Calculated properties

We ran HSE12s on a (11$\bar{2}$0)-oriented surface of Hf$_2$ZrN$_2$ (space group R3m, rhombohedral) (6.4 Å film) (remark: doubtful: it includes the strain energy of another functional's geometry) and found that its E$_{surf}$ is 2.4 J/m².

When a (100)-oriented surface of Ga$_4$AlSb$_5$ (space group I$\bar{4}$, tetragonal) (9.7 Å film) is calculated with PET-OMAD-S (machine-learned potential), the E$_{surf}$ is 0.7 J/m².

We ran rev-vdW-DF2 on a (001)-oriented surface of Ba$_4$PoI$_4$ (space group C2/m, monoclinic) (10.4 Å film) (remark: doubtful: it includes the strain energy of another functional's geometry) and found that its E$_{surf}$ is 0.2 J/m².

We ran PBEsol on the (11-20) surface of Y4ZnC2Bi (space group P-6m2) (3.6 Å film) and found that its E$_{surf}$ is 1.0 J/m².